Computed values

Task: estimate the r2SCAN+U result for orthorhombic Rb2NaTiF6 (Immm, orthorhombic).
Answer: density-of-states mass of conduction electrons 17 m_0, conduction band effective density of states Nc at 300 K 1.8e+21 per cm³, gap to the next-higher conduction band in the same spin channel 0.00 eV, exchange splitting between the conduction band minima of the two spin channels 0.62 eV, effective mass (holes) 35 m_0 and hole density-of-states effective mass 11 m_0

Task: estimate the r2SCAN+U result for h-YFeO3 (P63cm, hexagonal).
Answer: density-of-states mass of conduction electrons 16 m_0, conduction band effective density of states Nc at 300 K 1.6e+21 per cm³, gap to the next-higher conduction band in the same spin channel 0.00 eV, effective mass (holes) 4.2 m_0, hole density-of-states effective mass 12 m_0 and VB effective density of states at 300 K 9.9e+20 per cm³

Q: What does r2SCAN+rVV10 give for trigonal CsRbZrCl6 (P-31c, trigonal)?
A: The density-of-states mass of conduction electrons is 14 m_0, the conduction band effective density of states Nc at 300 K is 1.2e+21 per cm³, the splitting between the lowest and second-lowest conduction bands is 0.00 eV, the effective mass (holes) is 5.8 m_0, the hole density-of-states effective mass is 11 m_0 and the VB effective density of states at 300 K is 8.7e+20 per cm³.

Q: What does r2SCAN+rVV10 give for rhombohedral RbKAuI (R3m, rhombohedral)?
A: The density-of-states mass of conduction electrons is 1.5 m_0, the conduction band effective density of states Nc at 300 K is 4.4e+19 per cm³, the splitting between the lowest and second-lowest conduction bands is 1.56 eV, the effective mass (holes) is 3.2 m_0, the hole density-of-states effective mass is 8.8 m_0 and the VB effective density of states at 300 K is 6.6e+20 per cm³.

Q: What does r2SCAN+U give for monoclinic Ac2MnSnO6 (C2/m, monoclinic)?
A: The density-of-states mass of conduction electrons is 0.39 m_0, the conduction band effective density of states Nc at 300 K is 6e+18 per cm³, the gap to the next-higher conduction band in the same spin channel is 0.72 eV, the effective mass (holes) is 1.3 m_0, the hole density-of-states effective mass is 2.7 m_0 and the VB effective density of states at 300 K is 1.1e+20 per cm³.

Task: estimate the r2SCAN+rVV10 result for monoclinic Nb2OF8 (P2/c, monoclinic).
Answer: density-of-states mass of conduction electrons 15 m_0, conduction band effective density of states Nc at 300 K 1.5e+21 per cm³, splitting between the lowest and second-lowest conduction bands 0.00 eV, effective mass (holes) 36 m_0, hole density-of-states effective mass 20 m_0 and VB effective density of states at 300 K 2.2e+21 per cm³

Q: What does r2SCAN meta-GGA give for Cu2MgGeSe4 (I-42m)?
A: The density-of-states mass of conduction electrons is 0.11 m_0, the conduction band effective density of states Nc at 300 K is 8.8e+17 per cm³, the splitting between the lowest and second-lowest conduction bands is 1.45 eV, the effective mass (holes) is 0.74 m_0, the hole density-of-states effective mass is 1.5 m_0 and the VB effective density of states at 300 K is 4.8e+19 per cm³.

Task: estimate the r2SCAN meta-GGA result for tetragonal Na2C2 (I41/acd, tetragonal).
Answer: density-of-states mass of conduction electrons 1.2 m_0, conduction band effective density of states Nc at 300 K 3.4e+19 per cm³, splitting between the lowest and second-lowest conduction bands 0.00 eV, effective mass (holes) 4.5 m_0, hole density-of-states effective mass 4.4 m_0 and VB effective density of states at 300 K 2.3e+20 per cm³

Q: What does r2SCAN+rVV10 give for rhombohedral Cs2HBr (R3m, rhombohedral)?
A: The density-of-states mass of conduction electrons is 0.49 m_0, the conduction band effective density of states Nc at 300 K is 8.7e+18 per cm³, the splitting between the lowest and second-lowest conduction bands is 1.58 eV, the effective mass (holes) is 17 m_0, the hole density-of-states effective mass is 26 m_0 and the VB effective density of states at 300 K is 3.3e+21 per cm³.

Task: estimate the r2SCAN meta-GGA result for tetragonal ZnAu2O4 (I41/a, tetragonal).
Answer: density-of-states mass of conduction electrons 4.8 m_0, conduction band effective density of states Nc at 300 K 2.7e+20 per cm³, splitting between the lowest and second-lowest conduction bands 0.25 eV, effective mass (holes) 0.86 m_0, hole density-of-states effective mass 5.7 m_0 and VB effective density of states at 300 K 3.4e+20 per cm³

Task: estimate the r2SCAN+rVV10 result for rhombohedral TlAg2InCl6 (R3, rhombohedral).
Answer: density-of-states mass of conduction electrons 1.2 m_0, conduction band effective density of states Nc at 300 K 3.5e+19 per cm³, splitting between the lowest and second-lowest conduction bands 1.20 eV, effective mass (holes) 1.9 m_0, hole density-of-states effective mass 5.7 m_0 and VB effective density of states at 300 K 3.4e+20 per cm³

Task: estimate the r2SCAN+U result for triclinic NaMgMn2O4 (P-1, triclinic).
Answer: density-of-states mass of conduction electrons 5.7 m_0, conduction band effective density of states Nc at 300 K 3.4e+20 per cm³, gap to the next-higher conduction band in the same spin channel 1.48 eV, effective mass (holes) 2.1 m_0, hole density-of-states effective mass 6.1 m_0 and VB effective density of states at 300 K 3.8e+20 per cm³

Task: estimate the r2SCAN meta-GGA result for hexagonal SrAl12O19 (P63mc, hexagonal).
Answer: density-of-states mass of conduction electrons 0.45 m_0, conduction band effective density of states Nc at 300 K 7.7e+18 per cm³, splitting between the lowest and second-lowest conduction bands 0.07 eV, effective mass (holes) 1.8 m_0, hole density-of-states effective mass 2.6 m_0 and VB effective density of states at 300 K 1.1e+20 per cm³

Q: What does r2SCAN meta-GGA give for PmTiSbO6 (P-31c)?
A: The density-of-states mass of conduction electrons is 4.0 m_0, the conduction band effective density of states Nc at 300 K is 2e+20 per cm³, the splitting between the lowest and second-lowest conduction bands is 0.00 eV, the effective mass (holes) is 5.6 m_0, the hole density-of-states effective mass is 14 m_0 and the VB effective density of states at 300 K is 1.2e+21 per cm³.

Q: What does r2SCAN meta-GGA give for tetragonal LiVN2 (I-42d, tetragonal)?
A: The density-of-states mass of conduction electrons is 0.65 m_0, the conduction band effective density of states Nc at 300 K is 1.3e+19 per cm³, the splitting between the lowest and second-lowest conduction bands is 0.80 eV, the effective mass (holes) is 1.7 m_0, the hole density-of-states effective mass is 4.7 m_0 and the VB effective density of states at 300 K is 2.6e+20 per cm³.

Task: estimate the r2SCAN+U result for triclinic CaFeV(P2O7)2 (P1, triclinic).
Answer: density-of-states mass of conduction electrons 17 m_0, conduction band effective density of states Nc at 300 K 1.7e+21 per cm³, gap to the next-higher conduction band in the same spin channel 0.03 eV, exchange splitting between the conduction band minima of the two spin channels 1.44 eV, effective mass (holes) 18 m_0 and hole density-of-states effective mass 9.5 m_0